DFT (r2SCAN) run on TlAsSe₂ (space group P2₁, #4) finished: ρ_calc = 5.97 g/cm3, decomposition energy (negative if stable) = 35 meV atom⁻¹, cohesive energy = 2.77 eV per atom
DFT (r2SCAN) run on Ni₃OsP₂ (space group P4̄m2, #115) finished: ρ_calc = 9.56 g/cm3, decomposition energy (negative if stable) = 16 meV atom⁻¹, cohesive energy = 5.26 eV per atom, N(EF) = 0.42 per eV per atom
DFT (r2SCAN) run on SbO(PO4) (space group C2/c) finished: ρ_calc = 4.43 g/cm3, cohesive energy = 4.78 eV per atom
DFT-PBEsol run on YZn₂ (space group Imma, #74) finished: ρ_calc = 6.36 g/cm3, N(EF) = 0.64 per eV per atom
DFT (r2SCAN) run on ZnO finished: ρ_calc = 5.72 g/cm3, decomposition energy (negative if stable) = -971 meV atom⁻¹, cohesive energy = 3.79 eV per atom; vs experiment: density = 5.606 g/cm³ (zincite), cohesive energy = 3.76 eV per atom (wurtzite)
DFT (LDA) run on Ba₃AlSnF₅ (space group R3̄m, #166) finished: ρ_calc = 5.22 g/cm3
DFT (r2SCAN) run on CaRh₂B₂ (space group Fddd, #70) finished: ρ_calc = 6.19 g/cm3, decomposition energy (negative if stable) = -39 meV atom⁻¹, cohesive energy = 5.75 eV per atom, N(EF) = 0.16 per eV per atom
DFT (r2SCAN) run on LaNi₂B₂ (space group I4/mmm, #139) finished: ρ_calc = 6.86 g/cm3, decomposition energy (negative if stable) = 96 meV atom⁻¹, cohesive energy = 5.52 eV per atom, N(EF) = 0.67 per eV per atom
DFT (r2SCAN) run on fluorite-type PtGa₂ finished: ρ_calc = 10.63 g/cm3, decomposition energy (negative if stable) = -44 meV atom⁻¹, cohesive energy = 4.40 eV per atom, N(EF) = 0.36 per eV per atom
r2SCAN+rVV10 run on LiZrGa₂ (space group P4/mmm, #123) finished: ρ_calc = 5.98 g/cm3, decomposition energy (negative if stable) = 35 meV atom⁻¹, cohesive energy = 3.94 eV per atom, N(EF) = 0.26 per eV per atom
r2SCAN+rVV10 run on La₂PBr₂ (space group P3̄m1, #164) finished: ρ_calc = 4.95 g/cm3, decomposition energy (negative if stable) = -14 meV atom⁻¹, cohesive energy = 5.06 eV per atom, N(EF) = 0.33 per eV per atom
DFT (r2SCAN) run on Pd₉B (space group P3̄1m, #162) finished: ρ_calc = 11.24 g/cm3, decomposition energy (negative if stable) = 12 meV atom⁻¹, cohesive energy = 4.44 eV per atom, N(EF) = 1.19 per eV per atom